Simulation summary

Task: estimate the PBEsol ΔSCF on r2SCAN geometries result for the complex formed by a Ga-for-Ge substitution and a Sb-for-Ge substitution (GaGe–SbGe) in rutile GeO2 [#136] (charge 0, atom: O with 1 Ge at 1.87 Å, 1 Sb at 1.93 Å and 1 Ga at 1.96 Å, 1.9 Å from the defect) (remark: such values missed their lab check).
Answer: binding-energy shift of the O 1s photoemission peak from its position in the defect-free material -0.04 eV